{"formula": "HfInPd2", "sg": "P4/mmm", "case": "In_Pd⁰ defect, 32-atom cell, from the pure elements", "xc": "WC", "remark": "doubtful: it includes the strain energy of another functional's geometry", "defect formation enthalpy ΔH_f [eV]": 1.5}
{"formula": "Al2NbO8Ta", "sg": "C2", "case": "V_Al⁰ defect (site 1 of 2), 24-atom cell, from the pure elements", "xc": "PBEsol", "defect formation enthalpy ΔH_f [eV]": 11.9}
{"formula": "MoW7", "sg": "R-3m", "case": "V_W⁰ defect (site 1 of 3), 32-atom cell, W-rich", "xc": "r2SCAN", "remark": "doubtful", "defect formation enthalpy ΔH_f [eV]": 3.6}
{"formula": "MnO4Ti", "sg": "P2_1/c", "case": "V_O⁰ defect (next to 2 Mn and 1 Ti), 36-atom cell, from the pure elements", "xc": "r2SCAN", "defect formation enthalpy ΔH_f [eV]": 2.9}
{"formula": "Sr2Pt3Sn", "sg": "R-3m", "case": "neutral H interstitial, 24-atom cell, from the pure elements", "xc": "HSE06", "remark": "doubtful: it includes the strain energy of another functional's geometry", "defect formation enthalpy ΔH_f [eV]": 0.0}
{"formula": "FeO8SbSr4", "sg": "Cmmm", "case": "V_O⁰ defect (next to 1 Fe), 28-atom cell, from the pure elements", "xc": "PBEsol", "remark": "not the ground state", "defect formation enthalpy ΔH_f [eV]": 4.3}
{"formula": "HgPb2Sn3Te6", "sg": "P-1", "case": "V_Sn⁰ defect (site 1 of 2), 36-atom cell, from the pure elements", "xc": "PBEsol", "defect formation enthalpy ΔH_f [eV]": 0.9}
{"formula": "AgGeRhS4", "sg": "Imma", "case": "S_Ge⁰ defect, 28-atom cell, from the pure elements", "xc": "AM05", "remark": "doubtful: it includes the strain energy of another functional's geometry", "defect formation enthalpy ΔH_f [eV]": 2.6}
{"formula": "C3Hf3NZr", "sg": "Cm", "case": "V_C⁰ defect (site 3 of 6), 48-atom cell, from the pure elements", "xc": "HSE06", "remark": "doubtful: it includes the strain energy of another functional's geometry", "defect formation enthalpy ΔH_f [eV]": 1.9}
{"formula": "Ti2TaNbC4", "sg": "Pmmm", "case": "neutral Nb vacancy, 32-atom cell, from the pure elements", "xc": "PET-OMat-S (machine-learned potential)", "defect formation enthalpy ΔH_f [eV]": 5.6}
{"formula": "Hf3S2SeTe3", "sg": "P31m", "case": "Se_Te⁰ defect, 27-atom cell, from the pure elements", "xc": "MS0", "remark": "doubtful: it includes the strain energy of another functional's geometry", "defect formation enthalpy ΔH_f [eV]": -0.8}
{"formula": "Pb7S5SeTe", "sg": "Imm2", "case": "Te_Pb⁰ defect (site 7 of 7), 28-atom cell, from the pure elements", "xc": "SCAN", "remark": "doubtful: it includes the strain energy of another functional's geometry", "defect formation enthalpy ΔH_f [eV]": 2.2}
{"formula": "Cs2TiP2", "sg": "Ibam", "case": "neutral H interstitial, 30-atom cell, from the pure elements", "xc": "vdW-DF2", "remark": "doubtful: it includes the strain energy of another functional's geometry", "defect formation enthalpy ΔH_f [eV]": 0.7}
{"formula": "Br4CrLi", "case": "V_Cr⁰ defect in a sheet, 36-atom cell, from the pure elements", "xc": "r²SCAN+rVV10", "remark": "doubtful: it includes the strain energy of another functional's geometry", "defect formation enthalpy ΔH_f [eV]": 6.2}
{"formula": "Al4AsGa3P6", "sg": "R3m", "case": "Cu_i⁰ defect, 56-atom cell, from the pure elements", "xc": "r²SCAN+rVV10", "defect formation enthalpy ΔH_f [eV]": 2.1}
{"formula": "Br2Sr2Te", "sg": "P-3m1", "case": "V_Br⁰ defect, 30-atom cell, from the pure elements", "xc": "HSE06+D3(BJ)", "remark": "doubtful: it includes the strain energy of another functional's geometry", "defect formation enthalpy ΔH_f [eV]": 4.5}
{"formula": "Al2CuPt", "sg": "Fm-3m", "case": "Pt_Cu⁰ defect, 32-atom cell, from the pure elements", "xc": "HSE06", "remark": "doubtful: it includes the strain energy of another functional's geometry", "defect formation enthalpy ΔH_f [eV]": -1.3}
{"formula": "In5Te6", "sg": "C2/m", "case": "neutral Te vacancy (site 2 of 2), 33-atom cell, In-rich", "xc": "r2SCAN", "defect formation enthalpy ΔH_f [eV]": 0.9}
{"formula": "PdRh2S4", "sg": "I4_1/amd", "case": "V_Rh⁰ defect, 28-atom cell, from the pure elements", "xc": "HSE06", "remark": "doubtful: it includes the strain energy of another functional's geometry", "defect formation enthalpy ΔH_f [eV]": 3.9}
{"formula": "Si10VW4", "sg": "Fmmm", "case": "v_W⁰ defect (site 2 of 2), 45-atom cell, from the pure elements", "xc": "SevenNet-l3i5 (machine-learned potential)", "defect formation enthalpy ΔH_f [eV]": 3.0}
{"formula": "Ag7Pt5", "sg": "Pm", "case": "O_i⁰ defect, 36-atom cell, Pt-rich", "xc": "r2SCAN", "defect formation enthalpy ΔH_f [eV]": 1.2}
{"formula": "Si5Sn", "sg": "Cmc2_1", "case": "V_Si⁰ defect (site 3 of 5), 36-atom cell, Sn-rich", "xc": "WC", "remark": "doubtful: it includes the strain energy of another functional's geometry", "defect formation enthalpy ΔH_f [eV]": 2.9}
{"formula": "AlAuSc", "sg": "P-62c", "case": "V_Al⁰ defect, 36-atom cell, from the pure elements", "xc": "MACE-MPA-0 (machine-learned potential)", "remark": "doubtful", "defect formation enthalpy ΔH_f [eV]": 1.8}
{"formula": "Ta3WCu4Al4", "sg": "Cm", "case": "neutral Ta vacancy (next to 7 Al, 5 Cu and 4 Ta), 36-atom cell, from the pure elements", "xc": "HSE06", "remark": "doubtful: it includes the strain energy of another functional's geometry", "defect formation enthalpy ΔH_f [eV]": 3.5}